- (101) surface of α-cristobalite SiO2 with a single-silanol density of 4.9 nm⁻², C atom (in a molecule with no bond to the surface; bonded to 3 H and C) of intact adsorbed RuCpEt(CO)2, θ = 0.61 nm⁻²: r²SCAN ΔSCF on r²SCAN+rVV10 geometries (remark: not checked against measurements) core-level C 1s binding-energy shift (relative to C bonded to 3 H and C in gaseous RuCpEt(CO)2) 0.22 eV, initial-state part of the C 1s shift (relative to C bonded to 3 H and C in gaseous RuCpEt(CO)2) 0.69 eV, final-state (screening) part of the C 1s shift (relative to C bonded to 3 H and C in gaseous RuCpEt(CO)2) -0.47 eV
- hydroxylated m-HfO2(-111) with terminal and bridging OH coverages of 2.3 and 2.3 nm⁻², C atom (bonded to 3 H and C; one of 12 alike) of intact adsorbed Hf(OtBu)4, θ = 0.57 nm⁻²: HSE06 ΔSCF on r²SCAN+rVV10 geometries (remark: not checked against measurements) core-level C 1s binding-energy shift (relative to C bonded to 3 H and C in gaseous Hf(OtBu)4) -0.59 eV